Computed values

AgVF4 [P21/c]
functional: r2SCAN+U
formation energy from the elements: -2.53 eV atom⁻¹

orthorhombic ZnGeN2 [Pna21]
functional: DFT (PBE)
magnetic moment: 0.00 μB/atom

KCuZnTe2 [I-4m2]
functional: r2SCAN meta-GGA
formation energy from the elements: -0.63 eV atom⁻¹

K2CuBN2 [I4/mmm]
functional: r2SCAN meta-GGA
average volume per atom: 17.7 A^3/atom